compound	symmetry	case	functional	remark	result
a-HfO2 with an OH site density of 6.7 sites/nm²	-	tetrakis(tert-butoxo)hafnium adsorbed on a full inhibitor layer of aniline (bound by aniline + OH* → C6H6N* + H2O; 4.2 per nm²), 10 Pa gas pressure, 1.19 nm² cell	transition-state theory on HSE06-D3(BJ)//r2SCAN+rVV10	not checked against measurements; crowded by its periodic images; one patch of a glass that a learned potential made; with estimated vibrations	log10 θ_mol,eq (fractional, non-reactive) at 250 °C -7.4
cyclo[C(C)CHCHCHCH]* → cyclo[C(C)CCHCHCH]* + H* on Rh(211)	-	-	harmonic transition-state theory on r2SCAN+rVV10//rev-vdW-DF2	the same calculation in rev-vdW-DF2 missed its lab check on barriers; the slab's lower magnetic state isn't used	log10 of the rate constant of the forward reaction in s⁻¹ at 200 °C 6.4; log10 of the rate constant of the forward reaction in s⁻¹ at 300 °C 7.6; log10 of the rate constant of the forward reaction in s⁻¹ at 400 °C 8.4; log10 of the reverse rate coefficient in s⁻¹ per surface site at 300 °C, for unit coverages of the reacting species 6.9
breakdown of CHCCC already adsorbed on ruthenium (0001) into CHC* and C2*	-	-	harmonic transition-state theory on rev-vdW-DF2	this method missed its lab check on barriers	log10 of the rate constant of the forward reaction in s⁻¹ at 200 °C -0.1; log10 of the rate constant of the forward reaction in s⁻¹ at 300 °C 2.2; log10 of the rate constant of the forward reaction in s⁻¹ at 400 °C 3.7; log10 of the reverse rate coefficient in s⁻¹ per surface site at 300 °C, for unit coverages of the reacting species 0.4
hexagonal AlN	P63mc	(10-10) face, WZ, relaxed 1×1 slab, 18.8 Å thick, layer spacing at cut 1.79 Å, both faces Al–N terminated, Al at 0.72 Å below the outermost atom	r2SCAN	-	atomic displacement along the outward surface normal from the bulk-truncated position 0.13 Å; magnitude of the lateral shift from the unrelaxed bulk position 0.70 Å; Bader effective charge Q 2.42 e; d_min(Al-N) 1.81 Å
wurtzite Al0.67Sc0.33N doped with Ge (18.8% of cation sites), charge-compensated by cation vacancies (6.25% of cation sites)	-	zero external stress, single Al20Sc16Ge9N48 SQS cell, lowest-lying free (unconstrained) switching path found, 48-f.u. cell	r2SCAN+rVV10	not checked against measurements	switching barrier Eb 51.8 meV per formula unit
alpha-Al2O3	R-3c	Mg on Al's site next to interstitial H, charge +1, spin 1/2, about C1 symmetry, nucleus: O with 3 Al at 1.80 to 1.84 Å, 2.67 Å from the atom with the most spin	DD-PBE0 on HSE06 geometries	this charge is never the stable one	¹⁷O isotropic hyperfine coupling constant -5.65 MHz; ¹⁷O dipolar hyperfine coupling T (A∥ = a_iso + 2T) -4.48 MHz; ¹⁷O CQ 3.74 MHz; atomic spin population (Voronoi partitioning) 0.023 electrons
gaseous AlCl(OiPr)	-	name: chloro(isopropoxo)aluminium	ωB97M-V//ωB97X-D3(BJ)	not checked against measurements	vertical ionization potential 8.26 eV; adiabatic ionisation energy to the rearranged cation 6.93 eV; vertical electron affinity 1.47 eV; adiabatic electron affinity Eea 2.09 eV; VDE of the anion 2.56 eV
zinc-blende InAs	F-43m	Li on In's site, charge -2, no free-carrier scattering, 1e20 defects/cm³	PBEsol (partly with r2SCAN force constants) + T-matrix and Boltzmann transport	the same calculation in r2SCAN missed its lab check on dopants that give free carriers; the defect's scattering is probably a little low; the change in the bonds probably reaches beyond the atoms calculated; the host's gap nearly or wholly closes in this functional	lattice thermal conductivity at 300 K with defect scattering from force-constant changes only 10.5 W/m-K
an isolated pair of neutral Ne and Se atoms	-	lowest electronic state found, relative to the separate atoms	scalar-relativistic LDA	not checked against measurements	two-body interaction energy at 1.6 Å separation 3.519 eV; two-body interaction energy at 1.8 Å separation 1.857 eV; two-body interaction energy at 2 Å separation 1.157 eV; two-body interaction energy at 2.2 Å separation 0.481 eV; two-body interaction energy at 2.4 Å separation 0.169 eV; two-body interaction energy at 2.6 Å separation 0.033 eV
a-In–Ga–Zn–O with cation ratio In:Ga:Zn = 2:1:3	-	In atom (bonded to 6 O; 2.80 Å from the defect) at interstitial H (charge -1; as a hydroxyl; nearest metals In at 2.5 Å, Zn at 2.7 Å, In at 2.8 Å, In at 2.8 Å and In at 3.1 Å)	r2SCAN	not checked against measurements; a learned potential made the glass; it may ionize in a larger cell; metals trap two of the electrons, and in HSE06 such forms are almost never as stable as charge +1; includes a lasting rearrangement of the glass; without the cell's charged background, about 0.2 eV higher per unit of positive charge; with the core hole its sign may differ	In 1s binding energy shift without final-state effects, relative to the In average in the defect-free film 0.11 eV; initial-state In 1s core-level binding energy shift relative to the same atom in the defect-free structure 0.05 eV
Cu2O(100) slab with 5.6 bridge-bonded OH per nm² (native Cu oxide model)	-	reaction O-H* + Ru(tmm)(CO)3 → O-Ru(CO)3(tmm·H)* (Ru(tmm)(CO)3 = tricarbonyl(trimethylenemethane)ruthenium) at a full inhibitor layer of (dimethylamino)trimethylsilane (bound by SiMe3(NMe2) + H* → SiC3H9* + C2H7N; 2.8 per nm²), less one molecule per cell,, 10 Pa gas pressure, 1.43 nm² cell	transition-state theory on optB88-vdW//r2SCAN+rVV10	not checked against measurements; the product can fall back, so it assumes a further step that takes 1 s; with estimated vibrations	log10(net TOF / s⁻¹) at 150 °C, without competing reactions -13.3; log10(net TOF / s⁻¹) at 250 °C, without competing reactions -13.4; log10(net TOF / s⁻¹) at 350 °C, without competing reactions -13.5
gas-phase reaction AsH2(NH2) → AsH2 + NH2	-	-	a collision-limit estimate on PBE0-D3(BJ)	not checked against measurements	upper bound on log10(k∞/s⁻¹) at 200 °C -11.3; upper bound on log10(k∞/s⁻¹) at 300 °C -6.3; upper bound on log10(k∞/s⁻¹) at 400 °C -2.8
amorphous InGaZnO4	-	O atom (bonded to 3 In; 3.03 Å from the defect) at an O vacancy holding one H (charge +1; as H on metal; the missing O was bonded to 2 Ga and 1 Zn; nearest metals Ga at 1.8 Å, Zn at 2.0 Å, Ga at 2.8 Å, In at 2.9 Å and In at 3.4 Å)	r2SCAN	such values missed their lab check; a learned potential made the glass; includes a lasting rearrangement of the glass	C_Q(¹⁷O) 6.01 MHz; quadrupolar asymmetry 0.20
α-cristobalite SiO2(101) with 4.9 F per nm²	-	etch step (*O)2SiF2 + CF2(g) → (*O)SiF2-CF2-*O (CF2 inserting into the Si-O back bond; once the site has reacted with 1 HF), 1.63 nm² cell	r2SCAN+rVV10	this method missed its lab check on barriers	Ea (from the adsorbed state) 0.49 eV; transition-state energy relative to the separated reactants 0.25 eV; energy barrier for the reverse reaction 1.11 eV; overall forward barrier (maximum energy rise between any two states in reaction order) 0.49 eV
La,Ge-codoped t-ZrO2 (P42/nmc) with 12.5% La and 6.25% Ge on the cation sublattice and 3.12% of O sites vacant for charge compensation	-	no applied stress, one SQS realization with cell contents Zr26La4Ge2O62	r2SCAN+rVV10	not checked against measurements; the tetragonal cell is distorted, and is tetragonal only on average	ε∞ (mean) 4.92
cubic AlSb	F-43m	Mn(Al), chemical potentials referenced to the elemental phases	r2SCAN+rVV10 with HSE06 band edges	not checked against measurements	midgap formation energy 0.55 eV; stable charge state q at midgap EF -1 e
an isolated pair of neutral Ti and Ga atoms	-	lowest electronic state found, classical scattering by the repulsive part of the potential, by centre-of-mass energy	scalar-relativistic CCSD(T)	not checked against measurements	momentum-transfer cross section at 100 eV 3.64 Å²; momentum-transfer cross section at 300 eV 2.14 Å²; momentum-transfer cross section at 1000 eV 1.08 Å²; momentum-transfer cross section at 3000 eV 0.555 Å²
Al(CH2CHCH2)(CH3)2* → Al(CH3)2* + CH2CHCH2* on Al/Co-terminated CoAl(110)	-	-	r2SCAN+rVV10//rev-vdW-DF2	the same calculation in rev-vdW-DF2 missed its lab check; a bond is so stretched that an adsorbate may be little more than its pieces; only an estimate, as no saddle converged; the slab's lower magnetic state isn't used	activation energy from the adsorbed reactant 0.09 eV
pristine (100) surface of TiN	-	reaction RuO4 → RuO3* + O* at a full inhibitor layer of ethanethiol (bound by EtSH → C2H5S* + ½ H2; 5.0 per nm²), 10 Pa gas pressure, 1.78 nm² cell	transition-state theory on optB88-vdW//r2SCAN+rVV10	not checked against measurements; from a constrained structure, not a true saddle; other bonds change too; the inhibitors move aside, over an unknown barrier; with estimated vibrations	base-10 logarithm of the reverse rate coefficient in s⁻¹ at 250 °C 11.5; log10 of the reactive sticking probability at 250 °C 0.0
gaseous Ge(OH)4	-	name: tetrahydroxygermane	ωB97M-V without VV10//ωB97X-D3(BJ)	-	net dipole moment 0.05 D
the reaction Ni(CH2CHCH2)(Cp)* → Ni(CH2CHCH2)* + (Cp)* on Ni(111)	-	-	optB88-vdW//rev-vdW-DF2	this method puts whole depositions too far uphill	reaction energy with each species adsorbed separately -1.55 eV
a-In–Ga–Zn–O with cation ratio In:Ga:Zn = 1:1:4	-	Zn atom (bonded to 4 O at 1.87 to 2.13 Å) (the higher in coupling of 2 such), undefected host, quenched structure no. 2	r2SCAN with semicore states	such values missed their lab check; a learned potential made the glass; the sign means little, as η is near 1	C_Q(⁶⁷Zn) 28.9 MHz
clean C54-TiSi2(001)	-	C atom (bonded to 3 H and C, and to Ti of the surface; one of 2 alike) of intact adsorbed GaEt3, coverage = 0.64/nm2	RPBE ΔSCF on r2SCAN+rVV10 geometries	its lab check passed, but had no case like this; the thin slab distorts; the surface is metastable, as it has a lower form; at best metastable, as a reacted form is lower	C 1s core-level binding energy (CLBE, Fermi-level reference, aligned to one measured peak) 284.96 eV
gaseous BMe3⁺	-	doublet, cation of: trimethylborane	ωB97X-D3(BJ)	-	shortest center-to-ligand B-C distance 1.520 Å; longest center-to-ligand B–C distance 1.628 Å; θ_min(C–B–C) 101 °; widest angle at boron between two B–C bonds 130 °
interstitial Tl in OSG (SiCOH) (a quarter of bridging linkages CH2)	-	most stable site in each amorphous cell, cell-averaged	HSE06 on r2SCAN geometries	not checked against measurements; the glass is a bond-switching model; a charge between them is left out, as it didn't stay on the guest	charge-state transition level (+3/+1) referenced to the VBM 0.57 eV
wurtzite GaN with Zn on 8.33% of the cation sites and Si on 8.33% of the cation sites	-	(0001) film at +2% biaxial strain, one quasi-random Ga40Zn4Si4N48 cell	r2SCAN+rVV10	-	effective coordination number of gallium 3.9; average length of bonds to Ga 1.957 Å; effective coordination number of zinc 4.0; average length of bonds to Zn 2.033 Å; effective coordination number of silicon 3.9; average length of bonds to Si 1.797 Å
SeO2Cl → SeO2 + Cl (gas phase)	-	-	B2GP-PLYP-D3(BJ)//ωB97X-D3(BJ)	not checked against measurements	dissociation energy at 0 K 0.43 eV
adsorbate-free Ir (111) facet	-	surface Ir atom (bonded to 9 Ir, and to F of the adsorbate; level with the adsorbate-free surface's top heavy atom; one of 2 alike) beside reacted NF3 (split into FN (on Ir) and 2 × F (on Ir)), coverage = 0.98/nm2	r2SCAN+rVV10	other products may be lower	shortest Ir-Ir bond distance 2.67 Å; longest Ir–Ir bond 2.76 Å; r(Ir_surf–F_ads) 1.95 Å
Al in place of one Si atom 4.4 Å below the Si-terminated tetragonal WSi2(112) surface	-	-	rev-vdW-DF2	this method missed its lab check on pure metals	energy to replace one silicon atom with aluminum using the elemental solids as reservoirs 0.17 eV
BaF2 (111)	-	reaction Ba* + 2 F* + HI(g) → Ba vacancy + BaFI(g) + HF(g) at a top Ba atom (originally bonded to 7 F), A = 1.48 nm² per surface cell	RPBE//r2SCAN+rVV10	r2SCAN+rVV10 missed its lab check on which materials etch	energy change of the overall reaction per etched atom 3.95 eV
diamond cubic Si	-	nearest-neighbor Fe(i)–Al(Si) pair, charge 0, spin 3/2, about Cs symmetry, nucleus: Si with 3 Si at 2.34 to 2.35 Å, 1 Al at 2.47 Å and 1 Fe at 2.76 Å, 2.76 Å from the atom with the most spin, mean of 2 alike	HSE06	-	atomic spin population (Voronoi partitioning) -0.008 electrons; atomic s spin population ρs (PAW sphere) 0.003 electrons; l = 1 component of the spin population in the atom's PAW sphere -0.005 electrons; d-projected spin magnetization within the atom's PAW sphere 0.002 electrons
reactant complex of the gas-phase ligand exchange Cu(dmap)2 + BH3 → CuH(dmap) + BH2OCH(CH2N(CH3)2)(CH3)	-	doublet; dmap: 1-dimethylamino-2-propoxide	ωB97M-V//ωB97X-D3(BJ)	not checked against measurements	298 K enthalpy referenced to the isolated reactants -153.5 kJ/mol